According to r2SCAN+rVV10, ZnInGeAs3 [No. 20] has a cell volume per atom of 24.2 A^3/atom.

According to r²SCAN, Hf8C3N4 [No. 12] has a cell volume per atom of 12.7 A^3/atom.